crystal; space group; case; method; remark; result
a single Rh adatom on bare wurtzite ZnO(10-10); -; unreacted with the surface; HSE06+D3(BJ)//r2SCAN+rVV10; the same calculation in r2SCAN+rVV10 missed its lab check; E_bind vs. free atom (> 0 if bound) 1.99 eV
O-covered TiN(111) (1 ML O in the sites the next N layer would occupy), 1/3 of the O carrying H; -; (cyclopentadienyl)trimethoxohafnium adsorbed, surface cell area 0.93 nm²; transition-state theory on optB88-vdW//r2SCAN+rVV10; "not checked against measurements; crowded by its periodic images"; "Arrhenius E_des for intact molecular desorption at 250 °C 1.67 eV; lg(k_des/s⁻¹), molecular desorption, T = 150 °C 2.1; lg(k_des/s⁻¹), molecular desorption, T = 250 °C 5.9; lg(k_des/s⁻¹), molecular desorption, T = 350 °C 8.5; lg(k_des/s⁻¹), molecular desorption, T = 450 °C 10.3"
Cu(111) (clean surface); -; "reaction [C6H13S]* + HfCp(NMe2)3 → NMe2* + [C6H13S]Hf(C5H5)(NMe2)2 (HfCp(NMe2)3 = (cyclopentadienyl)tris(dimethylamido)hafnium) at a full inhibitor layer of hexanethiol (bound by HexSH → C6H13S* + ½ H2; 6.1 per nm²), less one molecule per cell,, surface cell area 1.48 nm²"; optB88-vdW//r2SCAN+rVV10; "not checked against measurements; a lower path may exist; a surface atom is drawn up, over an unknown barrier; an inhibitor lifts off the surface, over an unknown barrier; from a constrained structure, not a true saddle"; "E_TS relative to the separated reactants 4.77 eV; reaction barrier from the adsorbed state 5.60 eV"
the aqueous conversion of [TiOF(OH)3]²⁻ (distorted square pyramidal, singlet) to [TiF(OH)5]²⁻ (octahedral, singlet); -; balanced by liquid water; r2SCAN-D4/SMD//B3LYP-D4 with no outer waters; not checked against measurements; standard free energy change ΔG° at 25 °C 16.9 kJ/mol
glassy Si₄O₅N₂; -; reaction Si-O + NH3 → Si-NH2 + H-O of one molecule with one Si-O bond, representative scissile bond of 1.62 Å, attacked Si center bearing 3 O and 1 N, departing O 2-fold coordinated by Si with a bond angle of 124°; PBE0-D3(BJ) on r2SCAN+rVV10 geometries; a learned potential made the glass; "calculated gamma-point energy gap of the simulation cell before exposure to the molecule 6.73 eV; calculated zone-centre energy gap of the cell before the neighbouring molecule reacts 6.18 eV"
non-crystalline InGaZnO₄; -; "O atom (bonded to 1 In, 1 Ga and 1 Zn; 3.53 Å from the defect) at an O vacancy (charge 0; the missing O was bonded to 1 In, 2 Ga and 1 Zn; nearest metals In at 1.6 Å, Zn at 2.0 Å, Ga at 2.3 Å, Ga at 2.5 Å and Ga at 2.8 Å)"; LAK on r2SCAN geometries; "such values missed their lab check; a learned potential made the glass"; ¹⁷O C_Q 5.27 MHz
Al_6/h-BN monolayer; -; minimum-energy configuration found, non-reacted with the surface; DFT-PBEsol; the same calculation in r2SCAN+rVV10 missed its lab check; "−E_form per atom of the adsorbed cluster, relative to isolated adatoms (positive = stable) 1.89 eV; detachment energy of one atom to an isolated adatom 3.06 eV; E/atom above the bulk metal 1.56 eV; energy released per atom on forming the adsorbed cluster from free gas-phase atoms (positive if exothermic) 2.25 eV; ΔE of fission into supported clusters of size 4 and 2 3.91 eV; ΔE of fission into supported clusters of size 3 and 3 4.08 eV"
W(110) (clean surface); -; "reaction HfCp(OMe)3 → HfC8H12O3* + H* + H* (in which further bonds part too; HfCp(OMe)3 = (cyclopentadienyl)trimethoxohafnium), cell footprint 1.13 nm², gas pressure set to 10 Pa"; transition-state theory on r2SCAN+rVV10; "this method missed its lab check on sticking probabilities; with estimated vibrations"; "Arrhenius activation energy for reaction from the adsorbed state (250 °C) 0.28 eV; log10 of the pre-exponential factor for the reaction from the adsorbed state in s⁻¹ at 250 °C 11.9; base-10 logarithm of the unimolecular rate constant from the adsorbed state in s⁻¹ at 250 °C 9.2; lg of the reactive collision probability at the surface at 250 °C 0.0"
gaseous TaH2Cl2⁻; -; triplet, anion of: dichlorodihydridotantalum; B2GP-PLYP-D3(BJ)//ωB97X-D3(BJ); the singlet is spin-contaminated, so the true gap is probably about twice this; singlet energy relative to the triplet (without ZPE) 0.27 eV
α-Al₂O₃(0001) (hydroxylated, bridging OH: 15.3 nm⁻²); -; "band of the O-H stretch of OH bonded to two Al (the higher in wavenumber of 2 such; 7 modes per cell), 1.4 nm² surface cell"; DFT-PBEsol; not checked against measurements; infrared intensity per cell for polarization perpendicular to the surface 86 km/mol
polar orthorhombic (Pca21) ZrO₂; -; (101) thin film under -1% biaxial strain; r2SCAN+rVV10; -; "average Born effective charge of Zr 5.38 e; average Born effective charge of O -2.69 e"
reaction N2* → 2 N* on Co/Si-terminated CoSi(100) precovered with 15.4 Si per nm²; -; supercell area of 1.17 nm²; harmonic transition-state theory on optB88-vdW//rev-vdW-DF2; "the same calculation in rev-vdW-DF2 missed its lab check on clean surfaces' barriers; the surface itself rearranges"; "log10 of the forward rate coefficient in s⁻¹ at 200 °C 1.2; log10 of the forward rate coefficient in s⁻¹ at 300 °C 2.5; log10 of the forward rate coefficient in s⁻¹ at 400 °C 3.4; lg(k_rev/s⁻¹) at 300 °C, site-normalised, unit coverages -17.2; reactive sticking coefficient at 300 °C (log10) -9.3"
methylated amorphous SiO2 (a model of SiOCH), with 2.8 Si-CH3 and 1.4 OH per nm²; -; reaction O-H* + MoOCl4 → O-MoOCl3* + HCl, 1.45 nm² cell; rev-vdW-DF2//r2SCAN+rVV10; "not checked against measurements; one patch of a glass that a learned potential made; the slab may have a lower form"; "reaction energy to the adsorbed products, relative to the separated reactants -0.37 eV; net reaction energy with reactants and products at infinite separation -0.21 eV; by-product desorption energy 0.17 eV"
amorphous In-Ga-Zn oxide (In:Ga:Zn = 1:2:1); -; "O atom (bonded to 2 Ga and 1 Zn; 3.13 Å from the defect) at interstitial H (charge -1; as a hydroxyl; nearest metals Zn at 2.4 Å, Ga at 2.5 Å, Zn at 2.6 Å, Ga at 2.7 Å and Zn at 2.7 Å)"; LAK on r2SCAN geometries; "such values missed their lab check; a learned potential made the glass; it may ionize in a larger cell; metals trap two of the electrons, and in HSE06 such forms are almost never as stable as charge +1"; ¹⁷O C_Q 4.62 MHz
an isolated pair of neutral Fe and Pb atoms; -; lowest electronic state found, head-on collision, by centre-of-mass energy; scalar-relativistic CCSD(T); "not checked against measurements; lacks spin-orbit coupling, which matters here; less sure, as one determinant describes the pair poorly"; "closest-approach distance at 10 eV 1.683 Å; closest-approach distance at 30 eV 1.440 Å"
a Si dangling bond (backed by one Ge, one O and one Si) near the interface of HfO2/SiO2 on Si0.5Ge0.5(001) strained to Si; -; 0.4 Å into the Si0.5Ge0.5 from interface 4, the lower (001) face of Si0.5Ge0.5 against SiO2, total charge +1, reaction: Si-H + H on an anion → bare Si + H2; r2SCAN + transition-state theory with a kT/h prefactor; "one path at one site in one model; the same calculation in HSE06 missed its lab check"; "log10 of the backward rate constant in s⁻¹, including ZPE correction, at 125 °C 4.6; log10 of the backward rate constant in s⁻¹, including ZPE correction, at 400 °C 8.2"
CH3CHO adsorbed on Ru/Si-terminated CsCl-type RuSi(110); -; -; r2SCAN+rVV10//rev-vdW-DF2; the same calculation in rev-vdW-DF2 missed its lab check; "adsorption energy (negative values indicate binding) -0.81 eV; formation energy (gas-phase references: CH₄, H₂O, H₂) 2.06 eV"
gas-phase electron-impact dissociative ionization BO(OH) + e⁻ → O⁺ + B(OH) + 2e⁻; -; -; CCSD(T)//ωB97X-D3(BJ); not checked against measurements; thermochemical threshold at 0 K 21.08 eV
electron-attachment-induced dissociation of gaseous TiF₄·THF into TiF₃·THF and a free F⁻ ion; -; thf: tetrahydrofuran; B2GP-PLYP-D3(BJ)//ωB97X-D3(BJ); not checked against measurements; thermochemical threshold at 0 K 2.01 eV
nitrogen substituting for oxygen in amorphous indium gallium zinc oxide (In:Ga:Zn = 2:1:1); -; original O-site coordination: 1 Zn + 3 In at 1.98, 2.07, 2.15 and 2.28 Å, respectively; HSE06 (relaxed in HSE06); "a learned potential made the glass; not checked against measurements, and a related check on crystals missed; one site in one model"; "energy change on filling the oxygen vacancy from ½N₂ (charge 0 before and -1 after, Fermi level at the conduction band edge, negative if favourable) 1.26 eV; energy change on filling the oxygen vacancy from ½N₂ (charge +2 before and -1 after, Fermi level at the conduction band edge, negative if favourable) 0.87 eV"
gas-phase reaction TaF3(OH)2 → TaF2(OH)2 + F; -; -; ωB97M-V//PBE0-D3(BJ); -; "bond strength as the dissociation enthalpy at T = 298 K 582.9 kJ/mol; Gibbs free energy of reaction at 298 K and 1 bar 541 kJ/mol; Gibbs free energy of reaction at 500 K and 1 bar 512 kJ/mol; Gibbs free energy of reaction at 700 K and 1 bar 482 kJ/mol"
non-crystalline In–Ga–Zn oxide with [In]:[Ga]:[Zn] = 2:1:3; -; "In atom (bonded to 6 O; to 5 O without the defect; 3.81 Å from the defect) at an O vacancy holding two H (charge 0; as two H on metals; the missing O was bonded to 1 In and 2 Zn; nearest metals Zn at 2.2 Å, In at 2.2 Å, Zn at 2.4 Å, In at 2.9 Å and Zn at 3.2 Å)"; DFT-r2SCAN; "not checked against measurements; a learned potential made the glass; with the core hole its sign may differ"; "initial-state contribution to the In 1s binding energy shift from the average over In atoms in the defect-free film 0.23 eV; ΔE_B(In 1s, initial state) with respect to the same site in the defect-free cell -0.06 eV"
monoclinic hafnium oxide; P2₁/c, no. 14; aluminum substitutional on hafnium, M_tot = 1 μ_B at q = 0, M_tot = 0 μ_B at q = -1; DFT-HSE06; "the same atoms are lower as another defect; the host also self-traps holes; such energies were too low in their lab check"; E_opt (vertical), hole photoionization to the valence band from charge 0 2.28 eV
SiO2 on Si(001) (model 2); -; model's 29 Si atoms bonded to four O in the amorphous SiO2 in a stack; PBEsol on HSE06 geometries; "atoms' shifts narrowly missed their lab check; one small model of the interface; the frozen core made Si's shifts 12% too large in test molecules; includes this model's interface dipole"; "average initial-state binding-energy shift ΔE_B of the Si 2p level from its mean in the silicon interior 1.49 eV; minimum initial-state ΔBE(Si 2p) vs. mean line in the Si interior 1.14 eV; initial-state Si 2p binding energy shift (maximum value, zero at the mean line inside the Si) 1.97 eV"
gas-phase reaction MoO(NEtMe)4 → MoO(NEtMe)3 + NEtMe; -; -; a collision-limit estimate on ωB97M-V//PBE0-D3(BJ); not checked against measurements; "maximum possible log10 k∞ at 200 °C, k∞ in s⁻¹ 7.6; maximum possible log10 k∞ at 300 °C, k∞ in s⁻¹ 10.0; maximum possible log10 k∞ at 400 °C, k∞ in s⁻¹ 11.7"
4H-silicon carbide; -; boron substitutional on silicon complexed with the carbon vacancy, 4H polytype, charge -1, on the C site with 4 Si at 1.88 to 1.90 Å and the Si site with 4 C at 1.88 to 1.89 Å, atom: Si with 3 C at 1.88 to 1.94 Å, 1.9 Å from the defect; PBEsol ΔSCF on r2SCAN geometries; "such values missed their lab check; the frozen core may make Si's shifts 10 to 20% too large"; "Si 2p BE shift referenced to the same crystallographic site in the pristine host -1.44 eV; Si 2p BE shift referenced to the mean over Si sites in the pristine host -1.42 eV"
monoclinic (P21/c) HfO2 with Al on 12.5% of the cation sites and compensating vacancies on 3.12% of the O sites, with the dopants filling adjacent cation planes in turn, normal to the polar phase's a axis; -; stress-free, Hf28Al4O62 cell; DFT-PBEsol; not checked against measurements; E − E_Pca2_1 -72.9 meV per formula unit
TiN(111), with a full layer of O in the places of the next N, and H on one O in three versus methylated amorphous SiO2 (a model of SiOCH), with 2.8 Si-CH3 and 1.4 OH per nm²; -; "initial uptake of tricarbonyl(trimethylenemethane)ruthenium after the inhibitor bis(dimethylamino)dimethylsilane (100 Pa; a full layer wherever it stays), P_prec = 10 Pa"; transition-state theory on r2SCAN+rVV10 (no better than guessing on published processes); "this method missed its lab check on sticking probabilities; first steps on ideal surfaces, not a film's selectivity; one patch of a glass that a learned potential made; the slab may have a lower form; this approach missed its lab check on selectivity; uptake on SiOCH may be too high; uptake on oxidised TiN is rough"; log10(rate on oxidised TiN / rate on SiOCH) at 250 °C 5.3
amorphous In-Ga oxide (In:Ga = 3:1); -; O atom (bonded to 3 In at 2.09 to 2.15 Å), defect-free, quenched sample 1; r2SCAN with semicore states; "such values missed their lab check; a learned potential made the glass"; ¹⁷O C_Q 5.32 MHz
nitrogen substituting for oxygen in amorphous indium gallium zinc oxide (In:Ga:Zn = 4:1:1); -; O site originally coordinated by three In atoms at 2.08, 2.12 and 2.13 Å; HISS; "a learned potential made the glass; not checked against measurements, and a related check on crystals missed; one site in one model"; "energy change on filling the oxygen vacancy from ½N₂ (charge 0 before and -1 after, Fermi level at the conduction band edge, negative if favourable) 1.32 eV; energy change on filling the oxygen vacancy from ½N₂ (charge +2 before and -1 after, Fermi level at the conduction band edge, negative if favourable) 0.89 eV"
gas-phase ion-pair dissociation e⁻ + SiHFI₂ → SiHFI⁺ + I⁻ + e⁻; -; -; B2GP-PLYP-D3(BJ)//ωB97X-D3(BJ); not checked against measurements; thermochemical threshold at 0 K 7.90 eV
free-standing 1T-HfSe₂ ML with OH in place of one Se atom; -; -; dielectric-dependent range-separated hybrid r2SCAN; -; "lowest-energy charge state for a mid-gap Fermi level 1 e; maximum stable charge state 1 e; lowest accessible stable charge state q -1 e"